Computed values

## WSeTe [P-6m2]
GW (G0W0 from PBE) results
theoretical E_gap: 1.00 eV

## Al7As6Ga2P3 [Cm, No. 8]
GLLB-SC results
theoretical minimum direct band gap: 2.820 eV

## α-SnSe [Pnma], +2.4% biaxial strain in the (100) plane, other dimensions held
DFT (PBEsol) results
direction-averaged hole mass m_h (harmonic mean): 0.310 m0
lab value: unstrained SnSe (orthorhombic, Pnma): hole mass = 0.15 m_e (density-of-states)

## Al2Ru [I4/mmm, No. 139], at 5 GPa
PET-OMat-S (machine-learned potential) results
volume per atom: 13.6 Å³ per atom